Computed values

1. ordered In0.25Al0.5Ga0.25As0.5Sb0.5 [Pm]: r2SCAN mean atomic volume 27.3 Å^3/atom